polar orthorhombic (Pca21) Hf0.75Zr0.25O2 with Mg on 3.12% of the cation sites and compensating vacancies on 1.56% of the O sites, stress-free, one quasi-random Hf23Zr8MgO63 cell, uniform polarization reversal with the polar and spacer layers swapping roles | HSE06 on r2SCAN+rVV10 geometries (remark: not checked against measurements; may be too low, as this method's own top may lie elsewhere; another path to the same state is lower) | energy barrier for polarization reversal: 56.8 meV per formula unit
Ga-substituted polar orthorhombic ZrO₂ with Ga on 6.25% of cation sites and 1.56% of the O sites vacant to compensate it, (001) film at -3% biaxial strain, one quasi-random Zr30Ga2O63 cell, uniform polarization reversal with oxygen crossing the cation planes, through Pbcm | HSE06 on r2SCAN+rVV10 geometries (remark: not checked against measurements) | energy barrier for polarization reversal: 114.6 meV per formula unit
Hf₀.₅Zr₀.₅O₂ (polar orthorhombic, Pca2_1) co-doped with Al on 6.25% and Ti on 3.12% of cation sites, with charge-compensating vacancies on 1.56% of the O sublattice, stress-free, one quasi-random Zr15Hf14Al2TiO63 cell, uniform polarization reversal through the tetragonal structure | LDA (remark: not checked against measurements; the tetragonal structure is distorted) | energy barrier for polarization reversal: 55.6 meV per formula unit | relative energy of the reversed state (initial state = 0, dopants not redistributed): 40.8 meV per formula unit | switched charge density along c divided by two (P_s): 47.6 μC/cm2
polar orthorhombic (Pca21) HfO2 with Ca on 6.25% of the cation sites and W on 6.25% of the cation sites, stress-free, one quasi-random Hf28Ca2W2O64 cell, uniform polarization reversal with oxygen crossing the cation planes, through Pbcm | LDA (remark: not checked against measurements) | energy barrier for polarization reversal: 150.2 meV per formula unit | relative energy of the reversed state (initial state = 0, dopants not redistributed): 0.4 meV per formula unit | switched charge density along c divided by two (P_s): 67.6 μC/cm2